| Compound | Symmetry | Case | Theory | Remark | Result |
|---|---|---|---|---|---|
| 2H-molybdenum ditelluride | P63/mmc | silicon incorporated on the molybdenum sublattice | r²SCAN+rVV10 | - | distance from the Si atom to its nearest neighbour, Te (charge +2) 2.62 Å; displacement of the Si atom from the lattice site (charge +2) 1.14 Å; distance from the Si atom to its nearest neighbour, Te (charge 0) 2.62 Å; displacement of the Si atom from the lattice site (charge 0) 0.98 Å; distance from the Si atom to its nearest neighbour, Te (charge -1) 2.61 Å; displacement of the Si atom from the lattice site (charge -1) 0.92 Å |
| a-In-Zn-O (cation ratio In:Zn = 1:2) | - | In atom (with a share of the trapped electrons; neighbours O at 2.22, 2.22, 2.35 and 2.43 Å; nearest metal Zn at 2.69 Å; 1.93 Å from the defect) at an O vacancy holding one H (charge -1; as H on metal; the missing O was bonded to 1 In and 3 Zn; nearest metals In at 1.9 Å, Zn at 1.9 Å, Zn at 2.3 Å, Zn at 2.4 Å and Zn at 3.6 Å) | r2SCAN | a learned potential made the glass; it may ionize in a larger cell; metals trap two of the electrons, and in HSE06 such forms are almost never as stable as charge +1 | gain of s electrons in the atom's sphere (relative to the same atom without the defect) 0.25 |
| the gas-phase reaction Ni(Me-amd)2 → NiH(Me-amd) + CH3NC(CH3)NCH2 | - | Me-amd: N,N'-dimethylacetamidinate | transition-state theory on PBE0-D3(BJ)//ωB97M-V with Lindemann falloff | the same calculation in ωB97M-V missed its lab check on main-group rates; the saddle lies below the separated products; a ground state's spin is unsure; a bond opens before this saddle, over an unknown barrier; the products need a change of spin | log10 of an upper bound on the rate constant in s⁻¹ (300 °C, in 100 Pa of N2) -3.4 |
| non-crystalline In–Ga–Zn oxide with [In]:[Ga]:[Zn] = 2:2:1 | - | O atom (of a hydroxyl; neighbours Zn at 1.99 Å (which has 4 O), Ga at 2.05 Å (5 O), In at 2.24 Å (4 O); H at 0.977 Å; 0.98 Å from the defect) at interstitial H (charge -1; as a hydroxyl; nearest metals Ga at 2.3 Å, In at 2.4 Å, In at 2.4 Å, Zn at 2.5 Å and Ga at 2.5 Å) | r2SCAN | such values missed their lab check; a learned potential made the glass; it may ionize in a larger cell; metals trap two of the electrons, and in HSE06 such forms are almost never as stable as charge +1 | quadrupole coupling C_Q of ¹⁷O -5.39 MHz; field-gradient asymmetry η 0.71 |
| a-InGaZnO4 with surface OH (rearranged structure) after OH → F exchange at 3.4 sites/nm² | - | 1.16 nm² cell | r²SCAN+rVV10 | one patch of a glass that a learned potential made | mean Bader charge before the modification (surface Zn bonded to 1 F of the added atoms) 1.33 e; mean Bader charge after the modification (surface Zn bonded to 1 F of the added atoms) 1.37 e; mean length of the intact back bonds to O before the modification (surface Zn bonded to 1 F of the added atoms) 1.979 Å; mean length of the intact back bonds to O after the modification (surface Zn bonded to 1 F of the added atoms) 1.969 Å |
| In-doped layered hexagonal Ga0.75Sc0.25N (16.7% of cation sites, layers held flat) | - | stress-free, one quasi-random Ga28Sc12In8N48 cell | r²SCAN+rVV10 | not checked against measurements | energy relative to the wurtzite phase 242.8 meV per formula unit |
| one Pt atom on free-standing monolayer 1H-MoS2 with two neighbouring empty S columns | - | where it lands | r²SCAN+rVV10 | - | Bader charge of Pt -0.40 e; Hirshfeld moment of Pt 0.00 μB; net spin moment 0 μB; shortest Pt-Mo distance 2.56 Å |
| dissociation of PtCl(CO)2 into Pt(CO)2 and Cl in the gas phase | - | - | CCSD(T)//ωB97X-D3(BJ) | not checked against measurements | bond dissociation energy at 0 K 1.95 eV |
| gaseous SiMe3(acac) | - | name: (acetylacetonato)trimethylsilane | binary-encounter-Bethe (BEB) theory on Hartree-Fock orbitals with an ωB97M-V threshold | not checked against measurements | peak total electron-impact ionization cross section 24.7 Å²; electron energy at the peak of the ionization cross section 80 eV |
| dissociation of Ta(NH3)I5* into Ta(NH3)I4* and I* on N-terminated ε-TaN(10-11) | - | - | optB88-vdW//rev-vdW-DF2 | the same calculation in rev-vdW-DF2 missed its lab check | activation barrier from the adsorbed reactant 0.02 eV |
| gas-phase dissociative electron attachment e⁻ + SnMe3(SiMe3) → SnMe2(SiMe3)⁻ + CH3 | - | - | B2GP-PLYP-D3(BJ)//ωB97X-D3(BJ) | not checked against measurements | thermochemical threshold energy at 0 K 1.19 eV |
| YAG (yttrium aluminum garnet) | Ia-3d | molybdenum incorporated on the aluminum sublattice, on the 16a site with 6 O neighbours at a mean 1.92 Å | r2SCAN | this charge state isn't settled | distance from the Mo atom to its nearest neighbour, O (charge -1) 2.10 Å; displacement of the Mo atom from the lattice site (charge -1) 0.15 Å |
| gaseous OsO3F2 | - | name: difluorotrioxoosmium | ωB97M-V without VV10//ωB97X-D3(BJ) | - | dipole moment 0.00 D |
| polar orthorhombic ZrO2 with Si substituting for 3.12% of the cations | - | stress-free, one quasi-random Zr31SiO64 cell, single domain, axis 1 the long one and 3 along the polarization as counted from fluorite | r²SCAN+rVV10 | not checked against measurements | elastic constant C11 332 GPa; elastic constant C22 365 GPa; elastic constant C33 372 GPa; elastic constant C23 122 GPa; elastic constant C13 100 GPa; elastic constant C12 123 GPa |
| gaseous Ta(NMe2)2 | - | name: bis(dimethylamido)tantalum | B2GP-PLYP-D3(BJ)//ωB97X-D3(BJ) | - | electronic energy of the quartet relative to the doublet 0.41 eV |
| SiO2(101) (α-cristobalite, single SiOH: 4.9 nm⁻²) | - | C atom (in C6H19HfN4; bonded to 2 H, N and C; one of 2 alike) of the adsorbed product of the step O-Hf(NEtMe)3* + N2H4 → O-Hf(NEtMe)2(NHNH2)* + HNEtMe (earlier: Hf(NEtMe)4 binds at O-H and loses NEtMe as HNEtMe), coverage 0.61 per nm² | PBEsol ΔSCF on r²SCAN+rVV10 geometries | its lab check passed, but had no case like this; the product may have lower forms | core-level C 1s binding energy (from the vacuum level of the adsorbate-free surface, calibrated to one measured line) 290.75 eV |
| carbon–iridium neutral-atom pair in isolation | - | lowest electronic state found, spin-unrestricted | scalar-relativistic r²SCAN | - | expectation value of S² (1.1 Å apart) 0.75; expectation value of S² (1.2 Å apart) 0.75; expectation value of S² (1.3 Å apart) 0.75; expectation value of S² (1.4 Å apart) 0.75 |
| non-crystalline In–Ga–Zn oxide with [In]:[Ga]:[Zn] = 2:1:1 | - | O atom (bonded to 4 In at 2.17 to 2.26 Å), defect-free, quenched sample 3 | HSE06 on r²SCAN geometries | such values missed their lab check; a learned potential made the glass | quadrupole coupling C_Q of ¹⁷O 2.84 MHz |
| α-silicon nitride | - | zirconium incorporated on the silicon sublattice, on the 6c site with 4 N neighbours at a mean 1.74 Å | r2SCAN | this charge state isn't settled | distance from the Zr atom to its nearest neighbour, N (charge +1) 1.99 Å; displacement of the Zr atom from the lattice site (charge +1) 0.15 Å |
| germanium-I | - | gold on a lattice site, net spin 0 μB at charge +1 and 1 μB at charge 0 | HSE06 | the spin is unsure; such values missed their lab check | relaxation energy (charge +1, from the geometry of charge 0) 0.05 eV; Huang Rhys factor (charge +1, from the geometry of charge 0) 5.0; effective phonon energy (charge +1, along the +1/0 configuration coordinate) 9 meV; relaxation energy (charge 0, from the geometry of charge +1) 0.06 eV; Huang Rhys factor (charge 0, from the geometry of charge +1) 6.8; effective phonon energy (charge 0, along the +1/0 configuration coordinate) 8 meV |
| clean C54-TiSi2(001) | - | full inhibitor layer of ethanol (bound by EtOH → C2H5O* + H*), 1.57 nm² cell, 5.1 molecules per nm² | r²SCAN+rVV10 | the slab has a lower form | diameter of the widest opening once the most weakly held molecule is removed 1.5 Å; fraction of the surface covered by the molecules' van der Waals spheres 0.94; diameter of the widest opening 0.9 Å; mean height of the molecules' top atoms above the surface 4.8 Å |
| Si0.5Ge0.5(100)-(2×1) with the dangling bond of each dimer atom saturated by one Cl | - | GeH4 adsorbed, 1.22 nm² cell, gas at 10 Pa | transition-state theory on optB88-vdW//r²SCAN+rVV10 | not checked against measurements; one random arrangement of the alloy | log10 of the equilibrium fractional coverage by the intact molecule, ignoring reactions (250 °C) -8.1 |
| beta-Ga2O3 | C2/m | interstitial H next to interstitial H, in its lowest form at each charge | HSE06 | not checked against measurements | relaxation volume (charge 0) 6.8 Å³; slope of the formation energy with tensile biaxial strain in the (001) plane (charge 0) -127 meV/%; slope of the formation energy with tensile strain under uniaxial stress along [100] (charge 0) -56 meV/% |
| gaseous SiH3(OAc) | - | name: (acetato)silane | B2GP-PLYP-D3(BJ)//ωB97X-D3(BJ) | not checked against measurements | vertical ionization energy 10.75 eV; adiabatic ionization energy (the cation is in loosely held pieces) 9.84 eV |
| the reaction H2O2* → 2 OH* on Ni(111) | - | - | optB88-vdW//rev-vdW-DF2 | not checked against measurements | reaction energy (each species adsorbed separately) -3.63 eV |
| 82° (2 -1 -3)/(-3 1 -16) asymmetric grain boundary in Os2Al3-type Ru2Al3 | - | - | PBEsol + Landauer transport | the same calculation in r2SCAN missed its lab check on pure metals' clean boundaries; a form of nearly equal energy has another resistance | specific resistance 3.59 fΩ m²; mean electron reflection probability (incident from the (2 -1 -3) grain) 65.5 %; mean electron reflection probability (incident from the (-3 1 -16) grain) 57.9 %; Landauer conductance per area 0.1718 ×10¹⁵ S/m² |
| the gas-phase protolysis Al(N(CH3)2)3 + HI → Al(N(CH3)2)2I + HN(CH3)2 | - | - | r²SCAN-D4//ωB97X-D3(BJ) | - | reaction enthalpy at 298 K -68.1 kJ/mol |
| m-ZrO2 (space group P21/c) with substitutional La at 6.25% and Ge at 3.12% of cation sites plus charge-compensating vacancies at 1.56% of O sites | - | stress-free, one quasi-random Zr29La2GeO63 cell | r2SCAN | not checked against measurements | energy relative to the polar Pca21 phase -29.9 meV per formula unit |
| amorphous HfO2 with 6.7×10¹⁴ OH/cm² | - | HfCl4 adsorbed on a full inhibitor layer of CF3COOH (bound by CF3COOH + OH* → C2O2F3* + H2O; 4.2 per nm²), less one molecule per cell,, 1.19 nm² cell, gas at 10 Pa | transition-state theory on ωB97M-V//r²SCAN+rVV10 | not checked against measurements; one patch of a glass that a learned potential made; with estimated vibrations | log10 of the equilibrium fractional coverage by the intact molecule, ignoring reactions (250 °C) -5.7 |
| single platinum solute atom on a substitutional site 3.0 Å below the (100) surface of molybdenum | - | - | rev-vdW-DF2 | this method missed its lab check on pure metals | substitution energy (Pt taken from solid Pt, Mo returned to solid Mo) 0.40 eV; segregation energy (from the like site 4.6 Å deep, negative if this site is favored) 0.25 eV |
| platinum | Fm-3m | O atom adsorption on the (111) surface, unreconstructed, with the B step (close-packed, with a triangular microfacet), on the vicinal (332) surface with terraces 12.8 Å wide, one O per 8.3 Å of step, with O at the step, bonded to 2 Pt of the step's edge | PBEsol | converged only to about 0.04 eV | change in the work function from the clean surface's 0.21 eV |
| unfunctionalized TiN(100) | - | ordered monolayer of the sulfonic acid C12H26O3S (R-SO3H → RSO3* + ½ H2, R = dodecyl), 3.74 molecules per nm², 1 per cell | rev-vdW-DF2 | - | number of gauche bonds in the tails 0 per cell; mean number of bonds to the surface 2 per molecule; mean bond length from the molecule's O to the surface's Ti 2.08 Å |